{"formula": "SrHgSi", "sg": "P63/mmc, #194", "xc": "DFT-PBEsol", "room-temperature resistivity [μΩ·cm]": 78.7}
{"formula": "Li4BrCl3", "sg": "Pm-3m, #221", "xc": "DFT-r2SCAN", "atomic volume [Å3/atom]": 17.7}